DFT results

BiSb3Se3Te3 (space group #160), (001) in-plane biaxial strain of +2.4%, no out-of-plane cell relaxation / PBE+D3(BJ) / energy difference ΔE with respect to the unstrained lattice: 10.84 meV/atom / mean in-plane stress σ∥ (positive = tensile): 2.345 GPa
IrTi2HfSi4 (space group #6), (001) in-plane biaxial strain of +3%, no out-of-plane cell relaxation / MACE-MPA-0 (machine-learned potential) / energy difference ΔE with respect to the unstrained lattice: 24.11 meV/atom / mean in-plane stress σ∥ (positive = tensile): 7.935 GPa
TiPt4Te6Se4 (space group P3m1), +1.2% biaxial strain in the (0001) plane / rev-vdW-DF2 / energy difference ΔE with respect to the unstrained lattice: 3.000 meV/atom / mean in-plane stress σ∥ (positive = tensile): 1.634 GPa
Ba2ScTaO6 (space group Amm2), +0.5% uniaxial strain along [010] / DFT-PBE / energy difference ΔE with respect to the unstrained lattice: 0.187 meV/atom / longitudinal stress in uniaxial tension (+) or compression (−): 1.015 GPa
NbScBa2O6 (space group #123), -1% biaxial strain parallel to (001) / PET-OMat-S (machine-learned potential) / energy difference ΔE with respect to the unstrained lattice: 2.814 meV/atom / mean in-plane stress σ∥ (positive = tensile): -3.165 GPa
VHf2 (space group #164), +1% biaxial strain parallel to (0001) / SevenNet-0 (machine-learned potential) (remark: doubtful: it relaxed to a cell whose proportions differ from the given one's by over 8%) / energy difference ΔE with respect to the unstrained lattice: 2.035 meV/atom / mean in-plane stress σ∥ (positive = tensile): 1.638 GPa
Ni2CoSi6 (space group #71), +2.25% biaxial strain parallel to (001) / GFN1-xTB (tight binding) / energy difference ΔE with respect to the unstrained lattice: 6.111 meV/atom / mean in-plane stress σ∥ (positive = tensile): 2.550 GPa
InV2Nb (space group #40), (001) in-plane biaxial strain of +1.5%, no out-of-plane cell relaxation / PET-OMat-S (machine-learned potential) / energy difference ΔE with respect to the unstrained lattice: 6.873 meV/atom / mean in-plane stress σ∥ (positive = tensile): 4.233 GPa
CuInO2 (space group R3m), +1.5% uniaxial strain along [11-20], other dimensions held / PET-OMAD-S (machine-learned potential) / energy difference ΔE with respect to the unstrained lattice: 1.316 meV/atom / longitudinal stress in uniaxial tension (+) or compression (−): 2.158 GPa
PtO2 (platinum dioxide), atomically thin sheet, biaxial strain ε∥ = +0.8% / PW91 / energy difference ΔE with respect to the unstrained lattice: 1.956 meV/atom / avg. in-plane σ2D (tension > 0): 1.329 N/m
ordered W0.5Mo0.5S2, atomically thin sheet, biaxial strain ε∥ = +1% / DFT (r2SCAN) / energy difference ΔE with respect to the unstrained lattice: 2.867 meV/atom / avg. in-plane σ2D (tension > 0): 1.710 N/m
WTaS3Se, atomically thin sheet, εyy = +2%, other strain components zero, y in-plane and ⊥ shortest lattice vector / PET-OMAD-S (machine-learned potential) / energy difference ΔE with respect to the unstrained lattice: 3.901 meV/atom / uniaxial stress as force per unit width (positive for tension): 2.022 N/m
AlTaO4 (space group C2/m), -3% biaxial strain in the (001) plane / SevenNet-0 (machine-learned potential) / energy difference ΔE with respect to the unstrained lattice: 25.66 meV/atom / mean in-plane stress σ∥ (positive = tensile): -11.78 GPa
RbAuO2 (space group Cmcm), +2.4% biaxial strain in the (001) plane, other dimensions held / DFT-PBEsol / energy difference ΔE with respect to the unstrained lattice: 4.232 meV/atom / mean in-plane stress σ∥ (positive = tensile): 1.336 GPa
ordered In0.25Ga0.75Te (space group #156), uniaxially strained by +0.75% along [1-100] / rVV10 / energy difference ΔE with respect to the unstrained lattice: 0.290 meV/atom / longitudinal stress in uniaxial tension (+) or compression (−): 0.382 GPa
In4AlP5 (space group R3m), -1% biaxial strain in the (0001) plane / DFT (LDA) / energy difference ΔE with respect to the unstrained lattice: 2.316 meV/atom / mean in-plane stress σ∥ (positive = tensile): -1.578 GPa
AlIrRuTi (space group #99), +1.2% biaxial strain parallel to (110) / MACE-MPA-0 (machine-learned potential) / energy difference ΔE with respect to the unstrained lattice: 5.419 meV/atom / mean in-plane stress σ∥ (positive = tensile): 4.943 GPa
MoNbCN (space group #5), -3% biaxial strain parallel to (001) / SevenNet-0 (machine-learned potential) / energy difference ΔE with respect to the unstrained lattice: 27.59 meV/atom / mean in-plane stress σ∥ (positive = tensile): -13.81 GPa
CaIn2Si2 (space group P4mm), +2% biaxial strain in the (001) plane / DFT-PBEsol / energy difference ΔE with respect to the unstrained lattice: 5.965 meV/atom / mean in-plane stress σ∥ (positive = tensile): 1.866 GPa
InGaSeTe (space group Fmmm), +2.25% biaxial strain in the (001) plane / DFT-PBE / energy difference ΔE with respect to the unstrained lattice: 4.145 meV/atom / mean in-plane stress σ∥ (positive = tensile): 1.057 GPa
rock-salt aluminum nitride, uniaxially strained by -1% along [111] / PBE+D3 / energy difference ΔE with respect to the unstrained lattice: 1.861 meV/atom / longitudinal stress in uniaxial tension (+) or compression (−): -6.868 GPa
SnPb (space group #166), (10-10) in-plane biaxial strain of +3%, no out-of-plane cell relaxation / DFT (LDA) (remark: doubtful) / energy difference ΔE with respect to the unstrained lattice: 15.93 meV/atom
Gd3CSb (space group Pm-3m), +6.75% shear strain between [110] and [001] / PET-OMat-S (machine-learned potential) / energy difference ΔE with respect to the unstrained lattice: 13.37 meV/atom / τ: 2.614 GPa
ZnNiLa2S6 (space group #148), +1% biaxial strain parallel to (0001) / SevenNet-0 (machine-learned potential) / energy difference ΔE with respect to the unstrained lattice: 1.305 meV/atom / mean in-plane stress σ∥ (positive = tensile): 1.056 GPa